Calculated properties

Q: What does r2SCAN, of the electrons alone, at long wavelengths give for BeO4Y2 in Pnma?
A: The refractive index is 1.875 and the birefringence is 0.032.

Q: What does HSE06 give for O3RbTa in Amm2?
A: The calculated band gap is 3.79 eV.

Experiment gives FLi (Fm-3m) a formation enthalpy of -616 kJ/mol, or -3.192 eV/atom (298 K).
Task: estimate the r²SCAN result for zinc-blende FLi.
Answer: formation energy -3.13 eV per atom

Task: estimate the r²SCAN result for Hg2Pd in P4/mmm.
Answer: density 12.61 g/cm³, energy above competing phases -8 meV/atom, cohesive energy 1.86 eV/atom and states at Fermi level 0.39 per eV per atom

Q: What does time-dependent r2SCAN give for rock-salt TiC in Fm-3m?
A: The main peak of electron energy loss by TDDFT is 23.8 eV.

Task: estimate the r²SCAN result for B2CSc in R-3m.
Answer: calculated band gap 0.00 eV

Q: What does at 0 K, r2SCAN give for Li2O3Si in Cmc21?
A: The largest clamped Pockels coefficient r is 2.14 pm/V, the largest clamped n³r is 9.0 pm/V and the clamped n³r over the permittivity along the field in the best direction is 1.24 pm/V.

Q: What does HSE06 give for AsAuNa2 in Cmcm?
A: The calculated band gap is 0.79 eV.